Calculated properties

According to DFT-PBEsol, a P substitutional on N (site 2 of 2) in Hf<sub>8</sub>Al<sub>2</sub>C<sub>3</sub>N<sub>3</sub> (P-3m1) (1 of 9 replaced) has a substitution energy of 2.66 eV.
At the DFT (r2SCAN) level, neutral interstitial H in r-BN (R3m) (64-atom supercell) shows a net spin moment of the cell of 1 μB and a largest spin moment on one atom of 0.050 μB.
At the PBEsol+DMFT level, a neutral O self-interstitial in Ba<sub>3</sub>FeBi<sub>2</sub>O<sub>9</sub> (P-3m1) (30-atom supercell) shows a largest lasting moment of a d shell in the paramagnet of 4.417 μB and a largest instantaneous moment of a d shell of 4.487 μB.
At the hybrid DFT (HSE06) level, a C substitutional on N (site 4 of 4) in Mg<sub>2</sub>SnSiN<sub>4</sub> (P2<sub>1</sub>) (1 of 16 replaced) shows a lattice constant a of 5.645 Å, a lattice constant b of 5.131 Å, a lattice constant c of 6.738 Å, a mean distance from the doped site to its nearest neighbour of 1.860 Å and a change in volume per atom of 1.126 %.
According to PET-MAD-S 1.6 (machine-learned potential), a TlHfSe<sub>2</sub>Cl(010) slab (P2<sub>1</sub>/m) (slab thickness = 11.3 Å) has a surface energy of 0.37 J/m².
According to DFT (r2SCAN), Ni<sub>2</sub>SeTe<sub>2</sub> (P-1) has a lattice constant a of 6.298 Å, a lattice constant b of 6.472 Å, a lattice constant c of 6.529 Å, a density of 7.275 g/cm³, a mean distance to the nearest neighbour of 2.425 Å and a shortest distance between two atoms of 2.358 Å.
According to DFT (LDA), an ilmenite-type MgTiO<sub>3</sub>(10-11) slab (slab thickness = 16.7 Å) has a calculated smallest direct gap of 3.419 eV. When bulk MgTiO3 (R-3) is measured, the band gap is 3.7 eV (298 K).
At the MS-PBEl level, a W substitutional on As in Ag<sub>3</sub>AsO<sub>4</sub> (P-43n) (1 of 4 replaced) shows a density of states within about 0.4 eV of the Fermi level of 0.053 states/eV per atom.
At the DFT (LDA) level, the Mg_In defect in InGaAl2N4 (P-42c) (1/4 substitution) (remark: doubtful: it includes the strain energy of another functional's geometry) shows a substitution energy of 0.27 eV.
At the SCAN+rVV10 level, Ta substituting for Te in Ba2MgTeO6 (Fm-3m) (1 in 4) (remark: doubtful) shows a net spin moment of the cell of 0.330 μB and a largest spin moment on one atom of 0.026 μB.
At the DFT-PBEsol level, Pd6Cu5Ge (Cmmm) shows a volume of 13.1 Å³ per atom.
At the HISS level, a (11-20) film of V3PO7 (about 8 Å thick (on the ordered crystal's own axes), with Ti for the outermost V) shows an electron affinity of 4.66 eV.
At the DFT (r2SCAN) level, an In substitutional on Y in YSc<sub>4</sub>O (Cmcm) (1 of 4 replaced) (remark: doubtful: the cells may differ in a second way, such as a distortion that only some of them made, so their differences needn't come from the stated change) shows a lattice constant a of 5.107 Å, a lattice constant b of 15.46 Å, a lattice constant c of 6.368 Å and a change in volume per atom of -0.648 %.
According to DFT-PBEsol, a neutral N vacancy in U2AsN2 (P-3m1) (30-atom cell) has a density of states within about 0.4 eV of the Fermi level of 1.833 states/eV per atom, a spin polarisation near the Fermi level of 57.94 %, a net spin moment of the cell of 18.23 μB and a largest spin moment on one atom of 1.251 μB.
At the hybrid DFT (HSE06) level, the (11-20) surface of Cd2HgSe2Te (P3m1) (8.8 Å film) shows an electron affinity of 4.04 eV.
At the DFT-PBEsol level, Zr<sub>2</sub>Sn (P6<sub>3</sub>/mmc) shows a density of states within about 0.4 eV of the Fermi level of 0.648 states/eV per atom.
At the hybrid DFT (HSE06) level, a Ta<sub>4</sub>Pd(010) slab (Fmmm) (slab thickness = 4.5 Å) shows a density of states within about 0.2 eV of the Fermi level of 0.731 states/eV per atom.
According to DFT-PBEsol, a Cs<sub>2</sub>PdTe<sub>2</sub>(100) slab (Immm) (slab thickness = 8.1 Å) has an ionization potential of 2.66 eV.
At the rMS-RPBEl level, In<sub>8</sub>Al<sub>8</sub>S<sub>15</sub>I (Cm) shows a density of states within about 0.4 eV of the Fermi level of 0.053 states/eV per atom.
According to hybrid DFT (HSE06), a Sr<sub>5</sub>Si<sub>4</sub>(010) slab (C2/m) (slab thickness = 4.8 Å) (remark: doubtful: it includes the strain energy of another functional's geometry) has a surface energy of 0.67 J/m².
At the DFT-PBEsol level, OsGe (P2<sub>1</sub>3) (remark: doubtful) shows a mean electron mass of 4.87 electron masses.
At the r2SCAN+SOC level, a RbCl<sub>2</sub>(100) slab (I4/mmm) (slab thickness = 9.0 Å) shows a calculated band gap of 2.55 eV.
According to DFT (r2SCAN), a Rh<sub>2</sub>Pt<sub>3</sub>(110) slab (I4/mmm) (slab thickness = 7.7 Å) has a surface energy of 2.26 J/m².
At the DFT (LDA) level, CsRb2Na15As6 (P31m) shows a reflectance at 589 nm of 35.34 %, a refractive index at 589 nm of 2.985, an extinction coefficient at 589 nm of 1.608, a refractive index at 193 nm of 0.653 and an extinction coefficient at 193 nm of 1.184.
At the TASK level, Na<sub>2</sub>Sb<sub>2</sub>Se<sub>3</sub>S (Pm) shows a calculated band gap of 1.59 eV.
According to DFT (LDA), RuNi<sub>4</sub>Al<sub>5</sub> (C2/m) (remark: doubtful: it includes the strain energy of another functional's geometry) has an energy of formation of -0.69 eV per atom.
According to SevenNet-0 (machine-learned potential), ZrNi<sub>5</sub>Pt<sub>3</sub> (Imm2) has a volume of 13.7 Å³ per atom.
At the DFT-PBEsol level, YScPd<sub>2</sub> (Fm-3m) shows a density of states within about 0.4 eV of the Fermi level of 0.706 states/eV per atom.
According to DFT (r2SCAN), a Ti<sub>3</sub>CuZn<sub>2</sub>(110) slab (P4/mmm) (slab thickness = 3.9 Å) has a surface energy of 1.83 J/m².
According to DFT (r2SCAN), an In substitutional on Sn (6-fold site) in CaSn<sub>2</sub> (R-3m) (6.25% In doping) has a density of states within about 0.4 eV of the Fermi level of 0.123 states/eV per atom.
At the hybrid DFT (HSE06) level, the neutral Y vacancy in Y<sub>2</sub>HfO<sub>5</sub> (C2/c) (32-atom supercell) shows a calculated widest gap near the Fermi level of 3.307 eV, a calculated gap between filled and empty levels of 1.906 eV, a net spin moment of the cell of 3 μB and a largest spin moment on one atom of 0.836 μB.
At the DFT-PBEsol level, WCr<sub>2</sub> (P6<sub>3</sub>/mmc) shows a bulk modulus of 298 GPa.